First-principles data

Zr3ON [R-3], (10-11) surface, ending in Zr over O; DFT-r2SCAN; work function: 2.81 eV
L21 Co₂SnTi (111), top layer Ti, then Co and, on the other side, top layer Co, then Sn; DFT-r2SCAN; mean surface energy: 2.39 J/m²; mean tensile surface stress averaged over directions: 0.4 N/m
Ca2PO3N [Pnma], (001) surface, ending in Ca over 2 O, from the bulk band edges; DFT-HSE06; ionization energy: 4.40 eV
hexagonal La₂O₃, lanthanum–oxygen divacancy (V_La–V_O); DFT-r2SCAN (remark: the host may rearrange around v_La–v_O(+1); the host may rearrange around v_La(-1)); binding energy (positive if they attract) (v_La(-1) + v_O(+2) → v_La–v_O(+1)): 1.16 eV
rock-salt SeSn, Se and Sn on each other's sites, charge: 0; r2SCAN+rVV10; energy to exchange two nearby atoms: 2.07 eV
delafossite YCuO2 [R-3m], Mg on Y's site; r2SCAN with HSE06 band edges (remark: further charges may be stable); zero phonon line (electron capture at charge 0): 3.24 eV; relaxation energy (electron capture at charge 0): 0.58 eV; mean phonon energy (electron capture at charge 0): 55 meV; lower bound on the Huang Rhys factor (electron capture at charge 0): 10.6; classical barrier to nonradiative capture (electron capture at charge 0): 3.05 eV; emission peak if radiative (electron capture at charge 0): 2.66 eV
ZnBeTe2 [Pmn21], Al on Be's site, in the growth that favours it most; r2SCAN+rVV10 with HSE06 band edges; formation energy with Fermi level in mid gap: 0.63 eV
ordered Hf₀.₈₇₅Zr₀.₁₂₅O₂ [P1̄], interstitial oxygen; r2SCAN with HSE06 band edges; transition level above valence band (+2/+1): 0.53 eV; transition level below conduction band (+2/+1): 5.06 eV; transition level above valence band (+1/0): 1.00 eV; transition level below conduction band (+1/0): 4.59 eV; transition level above valence band (0/-2): 2.26 eV; transition level below conduction band (0/-2): 3.32 eV